Simulation summary

Calculations on a hydrogen atom occupying an arsenic lattice site in cubic AsB in F4̄3m (charge state 0, optimized geometry with off-center H, 1E20 defects/cc) with PBEsol (partly with r²SCAN force constants) + T-matrix and Boltzmann transport (remark: the same calculation in r2SCAN missed its lab check; from a small supercell, whose images affect the defect strongly) yield a ⟨τph-def⁻¹⟩ at 1.5 THz of 1.5 ns⁻¹, a ⟨τph-def⁻¹⟩ at 2 THz of 5.1 ns⁻¹, a ⟨τph-def⁻¹⟩ at 3 THz of 37 ns⁻¹, a ⟨τph-def⁻¹⟩ at 4 THz of 110 ns⁻¹, a ⟨τph-def⁻¹⟩ at 6 THz of 93 ns⁻¹ and a ⟨τph-def⁻¹⟩ at 8 THz of 77 ns⁻¹.
Calculations on arsenic vacancies in ZB AsGa (1×10²⁰ cm⁻³ of defects in the +1 charge state, neglecting phonon-carrier scattering) with PBEsol (partly with r²SCAN force constants) + T-matrix and Boltzmann transport (remark: the same calculation in r2SCAN missed its lab check on dopants that give free carriers; the defect's scattering is probably a little low; a lower structure may have been missed; this charge state may not be the stable one) yield a ⟨τph-def⁻¹⟩ at 0.5 THz of 0.28 ns⁻¹, a ⟨τph-def⁻¹⟩ at 1 THz of 9.5 ns⁻¹, a ⟨τph-def⁻¹⟩ at 1.5 THz of 140 ns⁻¹, a ⟨τph-def⁻¹⟩ at 2 THz of 69 ns⁻¹, a ⟨τph-def⁻¹⟩ at 3 THz of 84 ns⁻¹ and a ⟨τph-def⁻¹⟩ at 4 THz of 74 ns⁻¹.
With HSE06 (partly with r²SCAN force constants) + T-matrix and Boltzmann transport, we obtain for nitrogen at a substitutional site in diamond (C) (1×10²⁰ cm⁻³ of defects in the -1 charge state, neglecting phonon-carrier scattering) (remark: the same calculation in r2SCAN missed its lab check on dopants that give free carriers; from a small supercell, whose images affect the defect strongly) a ⟨τph-def⁻¹⟩ at 4 THz of 0.21 ns⁻¹, a ⟨τph-def⁻¹⟩ at 6 THz of 1.2 ns⁻¹, a ⟨τph-def⁻¹⟩ at 8 THz of 4.8 ns⁻¹, a ⟨τph-def⁻¹⟩ at 12 THz of 50 ns⁻¹, a ⟨τph-def⁻¹⟩ at 16 THz of 130 ns⁻¹ and a ⟨τph-def⁻¹⟩ at 24 THz of 68 ns⁻¹.
With PBEsol (partly with r²SCAN force constants) + T-matrix and Boltzmann transport, we obtain for an indium atom occupying a carbon lattice site in 3C-CSi in F4̄3m (defect charge +2, spin moment 3 μB, concentration 1·10²⁰ cm⁻³, neglecting scattering by free electrons and holes) (remark: the same calculation in r2SCAN missed its lab check on dopants that give free carriers; the defect's scattering is probably a little low; leaves out scattering by the defect's spin or reorientation; from a small supercell, whose images affect the defect strongly) a ⟨τph-def⁻¹⟩ at 2 THz of 6.8 ns⁻¹, a ⟨τph-def⁻¹⟩ at 3 THz of 230 ns⁻¹, a ⟨τph-def⁻¹⟩ at 4 THz of 24 ns⁻¹, a ⟨τph-def⁻¹⟩ at 6 THz of 51 ns⁻¹, a ⟨τph-def⁻¹⟩ at 8 THz of 160 ns⁻¹ and a ⟨τph-def⁻¹⟩ at 12 THz of 170 ns⁻¹.
Calculations on a phosphorus atom occupying a nitrogen lattice site in wurtzite GaN in P6₃mc (with 1 × 10²⁰ cm⁻³ of charge-neutral defects) with HSE06 (partly with r²SCAN force constants) + T-matrix and Boltzmann transport (remark: the same calculation in r2SCAN missed its lab check) yield a ⟨τph-def⁻¹⟩ at 1 THz of 0.025 ns⁻¹, a ⟨τph-def⁻¹⟩ at 1.5 THz of 0.14 ns⁻¹, a ⟨τph-def⁻¹⟩ at 2 THz of 0.55 ns⁻¹, a ⟨τph-def⁻¹⟩ at 3 THz of 5.9 ns⁻¹, a ⟨τph-def⁻¹⟩ at 4 THz of 66 ns⁻¹ and a ⟨τph-def⁻¹⟩ at 6 THz of 42 ns⁻¹.
Calculations on a selenium atom occupying a germanium lattice site in zinc-blende Ge₀.₅Si₀.₅ (ordered cell, 1 × 10²⁰ defects per cm³, each with charge +1 and 1 unpaired spin, no phonon scattering by free carriers) with r²SCAN + T-matrix and Boltzmann transport (remark: this method missed its lab check on dopants that give free carriers; leaves out scattering by the defect's spin or reorientation; the real, disordered material conducts heat much less well) yield a ⟨τph-def⁻¹⟩ at 0.5 THz of 0.094 ns⁻¹, a ⟨τph-def⁻¹⟩ at 1 THz of 1.8 ns⁻¹, a ⟨τph-def⁻¹⟩ at 1.5 THz of 14 ns⁻¹, a ⟨τph-def⁻¹⟩ at 2 THz of 87 ns⁻¹, a ⟨τph-def⁻¹⟩ at 3 THz of 73 ns⁻¹ and a ⟨τph-def⁻¹⟩ at 4 THz of 48 ns⁻¹.
Calculations on a copper atom occupying an indium lattice site in bixbyite In₂O₃ (1×10²⁰ uncharged defects per cm³ on S₆ indium positions, spin state with 2S = 2) with r²SCAN + T-matrix and Boltzmann transport (remark: this method missed its lab check; leaves out scattering by the defect's spin or reorientation) yield a ⟨τph-def⁻¹⟩ at 0.5 THz of 0.011 ns⁻¹, a ⟨τph-def⁻¹⟩ at 1 THz of 0.15 ns⁻¹, a ⟨τph-def⁻¹⟩ at 1.5 THz of 0.69 ns⁻¹, a ⟨τph-def⁻¹⟩ at 2 THz of 2.1 ns⁻¹, a ⟨τph-def⁻¹⟩ at 3 THz of 22 ns⁻¹ and a ⟨τph-def⁻¹⟩ at 4 THz of 33 ns⁻¹.
With PBEsol (partly with r²SCAN force constants) + T-matrix and Boltzmann transport, we obtain for a sulfur atom occupying a nitrogen lattice site in c-BN (1×10²⁰ cm⁻³ of defects in the +1 charge state, neglecting phonon-carrier scattering) (remark: the same calculation in r2SCAN missed its lab check on dopants that give free carriers; the defect's scattering is probably a little low) a ⟨τph-def⁻¹⟩ at 3 THz of 0.064 ns⁻¹, a ⟨τph-def⁻¹⟩ at 4 THz of 0.22 ns⁻¹, a ⟨τph-def⁻¹⟩ at 6 THz of 1.4 ns⁻¹, a ⟨τph-def⁻¹⟩ at 8 THz of 6.3 ns⁻¹, a ⟨τph-def⁻¹⟩ at 12 THz of 130 ns⁻¹ and a ⟨τph-def⁻¹⟩ at 16 THz of 99 ns⁻¹.
With PBEsol (partly with r²SCAN force constants) + T-matrix and Boltzmann transport, we obtain for a zinc atom occupying an aluminum lattice site in B3 AlP (1×10²⁰ cm⁻³ of defects in the -1 charge state, neglecting phonon-carrier scattering) (remark: the same calculation in r2SCAN missed its lab check on dopants that give free carriers; the defect's scattering is probably a little low) a ⟨τph-def⁻¹⟩ at 1 THz of 0.12 ns⁻¹, a ⟨τph-def⁻¹⟩ at 1.5 THz of 1.0 ns⁻¹, a ⟨τph-def⁻¹⟩ at 2 THz of 7.5 ns⁻¹, a ⟨τph-def⁻¹⟩ at 3 THz of 120 ns⁻¹, a ⟨τph-def⁻¹⟩ at 4 THz of 52 ns⁻¹ and a ⟨τph-def⁻¹⟩ at 6 THz of 45 ns⁻¹.
Calculations on interstitial H in wurtzite AlN in P63mc (charge -1, no free-carrier scattering, 1e20 defects/cm³) with PBEsol (partly with r²SCAN force constants) + T-matrix and Boltzmann transport (remark: the same calculation in r2SCAN missed its lab check on dopants that give free carriers; the defect's scattering is probably a little low) yield a ⟨τph-def⁻¹⟩ at 2 THz of 0.21 ns⁻¹, a ⟨τph-def⁻¹⟩ at 3 THz of 0.96 ns⁻¹, a ⟨τph-def⁻¹⟩ at 4 THz of 2.7 ns⁻¹, a ⟨τph-def⁻¹⟩ at 6 THz of 13 ns⁻¹, a ⟨τph-def⁻¹⟩ at 8 THz of 48 ns⁻¹ and a ⟨τph-def⁻¹⟩ at 12 THz of 37 ns⁻¹.
With PBEsol (partly with r²SCAN force constants) + T-matrix and Boltzmann transport, we obtain for Na on Ga's site in α-Ga2O3 in R-3c (charge -2, no free-carrier scattering, 1e20 defects/cm³) (remark: the same calculation in r2SCAN missed its lab check on dopants that give free carriers; the defect's scattering is probably a little low) a ⟨τph-def⁻¹⟩ at 1.5 THz of 0.78 ns⁻¹, a ⟨τph-def⁻¹⟩ at 2 THz of 2.2 ns⁻¹, a ⟨τph-def⁻¹⟩ at 3 THz of 14 ns⁻¹, a ⟨τph-def⁻¹⟩ at 4 THz of 47 ns⁻¹, a ⟨τph-def⁻¹⟩ at 6 THz of 72 ns⁻¹ and a ⟨τph-def⁻¹⟩ at 8 THz of 120 ns⁻¹.
Calculations on Hf on Ga's site in ZnInGaO4 in R3m (ordered model, charge +1, no free-carrier scattering, 1e20 defects/cm³) with HSE06 (partly with r²SCAN force constants) + T-matrix and Boltzmann transport (remark: the same calculation in r2SCAN missed its lab check on dopants that give free carriers; the defect's scattering is probably a little low; the real, disordered material conducts heat much less well) yield a ⟨τph-def⁻¹⟩ at 0.5 THz of 0.017 ns⁻¹, a ⟨τph-def⁻¹⟩ at 1 THz of 0.32 ns⁻¹, a ⟨τph-def⁻¹⟩ at 1.5 THz of 2.1 ns⁻¹, a ⟨τph-def⁻¹⟩ at 2 THz of 9.7 ns⁻¹, a ⟨τph-def⁻¹⟩ at 3 THz of 45 ns⁻¹ and a ⟨τph-def⁻¹⟩ at 4 THz of 43 ns⁻¹.
With r²SCAN + T-matrix and Boltzmann transport, we obtain for copper at a substitutional site in Ge-I (1×10²⁰ cm⁻³ of defects in the -3 charge state, neglecting phonon-carrier scattering) (remark: this method missed its lab check on dopants that give free carriers; sensitive to a small gap between the defect's levels) a ⟨τph-def⁻¹⟩ at 0.5 THz of 0.059 ns⁻¹, a ⟨τph-def⁻¹⟩ at 1 THz of 1.1 ns⁻¹, a ⟨τph-def⁻¹⟩ at 1.5 THz of 8.4 ns⁻¹, a ⟨τph-def⁻¹⟩ at 2 THz of 65 ns⁻¹, a ⟨τph-def⁻¹⟩ at 3 THz of 48 ns⁻¹ and a ⟨τph-def⁻¹⟩ at 4 THz of 9.4 ns⁻¹.
With PBEsol (partly with r²SCAN force constants) + T-matrix and Boltzmann transport, we obtain for a carbon atom occupying an arsenic lattice site in zinc-blende AlAs in F4̄3m (1×10²⁰ cm⁻³ of defects in the -1 charge state, neglecting phonon-carrier scattering) (remark: the same calculation in r2SCAN missed its lab check on dopants that give free carriers; the defect's scattering is probably a little low) a ⟨τph-def⁻¹⟩ at 0.5 THz of 0.019 ns⁻¹, a ⟨τph-def⁻¹⟩ at 1 THz of 0.37 ns⁻¹, a ⟨τph-def⁻¹⟩ at 1.5 THz of 2.5 ns⁻¹, a ⟨τph-def⁻¹⟩ at 2 THz of 12 ns⁻¹, a ⟨τph-def⁻¹⟩ at 3 THz of 100 ns⁻¹ and a ⟨τph-def⁻¹⟩ at 4 THz of 140 ns⁻¹.
With HSE06 (partly with r²SCAN force constants) + T-matrix and Boltzmann transport, we obtain for a phosphorus atom occupying an oxygen lattice site in wurtzite BeO (uncharged, spin moment 1 μB per defect, 1e20 defects per cm³) (remark: the same calculation in r2SCAN missed its lab check; leaves out scattering by the defect's spin or reorientation; the change in the bonds probably reaches beyond the atoms calculated; from a small supercell, whose images affect the defect strongly) a ⟨τph-def⁻¹⟩ at 3 THz of 5.0 ns⁻¹, a ⟨τph-def⁻¹⟩ at 4 THz of 25 ns⁻¹, a ⟨τph-def⁻¹⟩ at 6 THz of 180 ns⁻¹, a ⟨τph-def⁻¹⟩ at 8 THz of 260 ns⁻¹, a ⟨τph-def⁻¹⟩ at 12 THz of 140 ns⁻¹ and a ⟨τph-def⁻¹⟩ at 16 THz of 140 ns⁻¹.
Calculations on H on O's site in α-Al2O3 in R-3c (charge +1, no free-carrier scattering, 1e20 defects/cm³) with HSE06 (partly with r²SCAN force constants) + T-matrix and Boltzmann transport (remark: the same calculation in r2SCAN missed its lab check on dopants that give free carriers; the defect's scattering is probably a little low) yield a ⟨τph-def⁻¹⟩ at 2 THz of 0.30 ns⁻¹, a ⟨τph-def⁻¹⟩ at 3 THz of 1.6 ns⁻¹, a ⟨τph-def⁻¹⟩ at 4 THz of 5.2 ns⁻¹, a ⟨τph-def⁻¹⟩ at 6 THz of 30 ns⁻¹, a ⟨τph-def⁻¹⟩ at 8 THz of 64 ns⁻¹ and a ⟨τph-def⁻¹⟩ at 12 THz of 92 ns⁻¹.
Calculations on a hafnium atom occupying a zinc lattice site in zincite (OZn) (1×10²⁰ cm⁻³ of defects in the +2 charge state, neglecting phonon-carrier scattering) with HSE06 (partly with r²SCAN force constants) + T-matrix and Boltzmann transport (remark: the same calculation in r2SCAN missed its lab check on dopants that give free carriers; the defect's scattering is probably a little low; the change in the bonds probably reaches beyond the atoms calculated) yield a ⟨τph-def⁻¹⟩ at 1.5 THz of 92 ns⁻¹, a ⟨τph-def⁻¹⟩ at 2 THz of 54 ns⁻¹, a ⟨τph-def⁻¹⟩ at 3 THz of 59 ns⁻¹ and a ⟨τph-def⁻¹⟩ at 4 THz of 53 ns⁻¹.
Calculations on a manganese atom occupying a magnesium lattice site in periclase (MgO) (neutral defect with 5 unpaired electrons, concentration 1 × 10²⁰ cm⁻³) with r²SCAN + T-matrix and Boltzmann transport (remark: this method missed its lab check; leaves out scattering by the defect's spin or reorientation) yield a ⟨τph-def⁻¹⟩ at 2 THz of 0.18 ns⁻¹, a ⟨τph-def⁻¹⟩ at 3 THz of 1.2 ns⁻¹, a ⟨τph-def⁻¹⟩ at 4 THz of 6.4 ns⁻¹, a ⟨τph-def⁻¹⟩ at 6 THz of 160 ns⁻¹, a ⟨τph-def⁻¹⟩ at 8 THz of 42 ns⁻¹ and a ⟨τph-def⁻¹⟩ at 12 THz of 64 ns⁻¹.
Calculations on a carbon atom occupying an oxygen lattice site in monoclinic HfO₂ in P2₁/c (O_3c site, defect charge +4, C relaxed to an interstitial-like position next to the vacated site, n_def = 1×10²⁰ cm⁻³, without scattering by free carriers) with r²SCAN + T-matrix and Boltzmann transport (remark: this method missed its lab check on dopants that give free carriers; the defect's scattering is probably a little low; the host's anharmonic force constants fit less well than usual) yield a ⟨τph-def⁻¹⟩ at 1.5 THz of 16 ns⁻¹, a ⟨τph-def⁻¹⟩ at 2 THz of 57 ns⁻¹, a ⟨τph-def⁻¹⟩ at 3 THz of 110 ns⁻¹, a ⟨τph-def⁻¹⟩ at 4 THz of 130 ns⁻¹, a ⟨τph-def⁻¹⟩ at 6 THz of 160 ns⁻¹ and a ⟨τph-def⁻¹⟩ at 8 THz of 180 ns⁻¹.
With r²SCAN + T-matrix and Boltzmann transport, we obtain for cobalt at a substitutional site in diamond cubic Si (1×10²⁰ cm⁻³ of defects in the -1 charge state, neglecting phonon-carrier scattering) (remark: this method missed its lab check on dopants that give free carriers; rough, as its electronic state depends on the k-points; its structure depends on the supercell's size) a ⟨τph-def⁻¹⟩ at 1 THz of 1.3 ns⁻¹, a ⟨τph-def⁻¹⟩ at 1.5 THz of 11 ns⁻¹, a ⟨τph-def⁻¹⟩ at 2 THz of 95 ns⁻¹, a ⟨τph-def⁻¹⟩ at 3 THz of 180 ns⁻¹, a ⟨τph-def⁻¹⟩ at 4 THz of 150 ns⁻¹ and a ⟨τph-def⁻¹⟩ at 6 THz of 100 ns⁻¹.
With PBEsol (partly with r²SCAN force constants) + T-matrix and Boltzmann transport, we obtain for an oxygen atom occupying a nitrogen lattice site in beta-N₄Si₃ (1 × 10²⁰ cm⁻³ defects of charge +1 at the N(2c) site on the C3 axis, excluding scattering by free carriers) (remark: the same calculation in r2SCAN missed its lab check on dopants that give free carriers; the defect's scattering is probably a little low; this method makes the pure crystal's conductivity far too high) a ⟨τph-def⁻¹⟩ at 2 THz of 0.032 ns⁻¹, a ⟨τph-def⁻¹⟩ at 3 THz of 0.40 ns⁻¹, a ⟨τph-def⁻¹⟩ at 4 THz of 0.39 ns⁻¹, a ⟨τph-def⁻¹⟩ at 6 THz of 4.8 ns⁻¹, a ⟨τph-def⁻¹⟩ at 8 THz of 14 ns⁻¹ and a ⟨τph-def⁻¹⟩ at 12 THz of 26 ns⁻¹.
Calculations on a boron atom occupying a phosphorus lattice site in zinc-blende GaP (1×10²⁰ cm⁻³ of defects in the -2 charge state, neglecting phonon-carrier scattering) with PBEsol (partly with r²SCAN force constants) + T-matrix and Boltzmann transport (remark: the same calculation in r2SCAN missed its lab check on dopants that give free carriers; the defect's scattering is probably a little low) yield a ⟨τph-def⁻¹⟩ at 0.5 THz of 0.0019 ns⁻¹, a ⟨τph-def⁻¹⟩ at 1 THz of 0.039 ns⁻¹, a ⟨τph-def⁻¹⟩ at 1.5 THz of 0.20 ns⁻¹, a ⟨τph-def⁻¹⟩ at 2 THz of 1.9 ns⁻¹ and a ⟨τph-def⁻¹⟩ at 3 THz of 42 ns⁻¹.
With r²SCAN + T-matrix and Boltzmann transport, we obtain for interstitial fluorine in zinc-blende BP (1×10²⁰ cm⁻³ of defects in the +1 charge state, neglecting phonon-carrier scattering) (remark: this method missed its lab check on dopants that give free carriers; rough, as an atom is too loosely held to be harmonic; its structure depends on the supercell's size) a ⟨τph-def⁻¹⟩ at 1.5 THz of 0.043 ns⁻¹, a ⟨τph-def⁻¹⟩ at 2 THz of 0.094 ns⁻¹, a ⟨τph-def⁻¹⟩ at 3 THz of 0.57 ns⁻¹, a ⟨τph-def⁻¹⟩ at 4 THz of 4.9 ns⁻¹, a ⟨τph-def⁻¹⟩ at 6 THz of 34 ns⁻¹ and a ⟨τph-def⁻¹⟩ at 8 THz of 67 ns⁻¹.
Calculations on Re on In's site in zinc-blende InP in F-43m (neutral, 1e20 defects/cm³) with r²SCAN + T-matrix and Boltzmann transport (remark: this method missed its lab check) yield a ⟨τph-def⁻¹⟩ at 0.5 THz of 0.025 ns⁻¹, a ⟨τph-def⁻¹⟩ at 1 THz of 0.42 ns⁻¹, a ⟨τph-def⁻¹⟩ at 1.5 THz of 7.9 ns⁻¹, a ⟨τph-def⁻¹⟩ at 2 THz of 36 ns⁻¹ and a ⟨τph-def⁻¹⟩ at 3 THz of 23 ns⁻¹.